{"formula": "Na3Bi", "sg": "Fm-3m", "case": "(110) surface, 16.1 Å film", "xc": "r2SCAN", "IP [eV]": 3.30}
{"formula": "PbSnBr₆", "sg": "R3", "case": "nanosheet, thickness 1 layer", "xc": "LDA", "remark": "doubtful", "IP [eV]": 6.80}
{"formula": "zinc-blende GaN", "sg": "F-43m", "case": "(110) surface, 8.0 Å film", "xc": "PBE0@PBE", "IP [eV]": 7.01, "observed": "GaN (P63mc): ionisation energy = 7.5 eV (p-type; sum of electron affinity and band gap)"}
{"formula": "Al2O3", "sg": "P3121", "case": "(0001) surface, 8.3 Å film", "xc": "HSE06@PBE", "IP [eV]": 8.35}
{"formula": "InGaP₂ (112̄0)", "sg": "P3m1", "case": "4.0 Å thin film", "xc": "HSE06", "IP [eV]": 6.13}
{"formula": "SnZnSSe", "sg": "R3m", "case": "sheet, 1 layer", "xc": "LDA", "remark": "doubtful", "IP [eV]": 5.65}
{"formula": "tetragonal scheelite KO₄I (0 0 1)", "case": "6.5 Å thin film", "xc": "PBE0@PBE", "IP [eV]": 9.49}
{"formula": "vacancy-ordered double perovskite Cs₂SnBr₆ (1 1 1)", "case": "6.2 Å thin film", "xc": "vdW-DF-cx", "IP [eV]": 6.07}
{"formula": "vacancy-ordered double perovskite Rb2SnBr6", "sg": "Fm-3m", "case": "(111) surface, 12.7 Å film", "xc": "HSE06", "IP [eV]": 7.26}
{"formula": "zinc-blende SiGe", "sg": "F-43m", "case": "(110) surface, 21.8 Å film, hydrogen-capped", "xc": "LDA", "IP [eV]": 4.37}
{"formula": "GaAl₂P₃ (112̄0)", "sg": "P3m1", "case": "9.7 Å thin film", "xc": "PBEsol", "IP [eV]": 5.58}
{"formula": "Sc₂InGaN₄ (0 1 0)", "sg": "P2₁/m", "case": "6.3 Å thin film", "xc": "r2SCAN", "IP [eV]": 4.29}
{"formula": "2H-AlP (101̄0)", "case": "13.5 Å thin film", "xc": "LDA", "IP [eV]": 5.74}
{"formula": "SnSiO₄ (0 1 0)", "sg": "Cmmm", "case": "9.7 Å thin film", "xc": "PBEsol", "IP [eV]": 7.04}
{"formula": "diamond (C)", "case": "(1 1 1) facet, 4.1 Å film with H-terminated surfaces", "xc": "PBEsol", "IP [eV]": 4.10}
{"formula": "KRbAu2", "sg": "Fm-3m", "case": "(110) surface, 5.8 Å film", "xc": "PBE+D3", "IP [eV]": 2.36}
{"formula": "A-type Sc₂O₃ (0001)", "case": "11.1 Å thin film", "xc": "PBEsol", "IP [eV]": 7.02}
{"formula": "1T-SnSSe", "case": "nanosheet, 4 ML", "xc": "PBE+D3(BJ)", "remark": "doubtful", "IP [eV]": 5.51}
{"formula": "BiSbSe₂Te", "sg": "R3m", "case": "nanosheet, 3 ML", "xc": "HSE06", "remark": "doubtful: the run may have ended in a false, metastable or unconverged electronic or spin state", "IP [eV]": 5.47}
{"formula": "SnGeSeTe", "sg": "Pmc2₁", "case": "nanosheet, 3 ML", "xc": "HSE06@PBE", "remark": "doubtful", "IP [eV]": 4.51}
{"formula": "monoclinic LiYO₂ (0 1 0)", "sg": "P2₁/c", "case": "9.1 Å thin film", "xc": "PBEsol", "IP [eV]": 4.60}
{"formula": "SiH", "sg": "P-3m1", "case": "sheet, 3 layers", "xc": "r²SCAN+D3(BJ)", "IP [eV]": 5.29}
{"formula": "V2O5", "case": "(010) film, about 12 Å thick, with Se for the outermost O", "xc": "PBE", "IP [eV]": 6.00}
{"formula": "alpha-PbO2-type GeO₂ (1 0 0)", "sg": "Pbcn", "case": "6.5 Å thin film", "xc": "PBE", "IP [eV]": 8.40}
{"formula": "WSeTe", "case": "neutral vacancy on the tellurium sublattice in a sheet, supercell of 36 atoms", "xc": "r2SCAN", "remark": "doubtful", "IP [eV]": 5.52}
{"formula": "Na₂S (1 1 0)", "sg": "Fm3̄m", "case": "15.8 Å thin film", "xc": "HSE06@PBE", "IP [eV]": 5.36}
{"formula": "Pb₂Be₂MgS₅ (1 0 0)", "sg": "C2/m", "case": "6.4 Å thin film", "xc": "PBEsol", "IP [eV]": 5.39}
{"formula": "AlBN₂ (0 1 0)", "sg": "Pmc2₁", "case": "10.0 Å thin film", "xc": "PW91", "IP [eV]": 5.26}
{"formula": "CaBaS₂ (112̄0)", "sg": "R3̄m", "case": "8.5 Å thin film", "xc": "HSE06@PBE", "IP [eV]": 4.81}
{"formula": "GaAl2NAs2", "sg": "Imm2", "case": "(100) surface, 7.6 Å film", "xc": "PBE", "IP [eV]": 5.20}
{"formula": "Zr₄S₄TeSe₃", "case": "nanosheet", "xc": "revTPSS", "IP [eV]": 5.65}
{"formula": "MoS2", "case": "sheet", "xc": "RPBE", "IP [eV]": 5.83}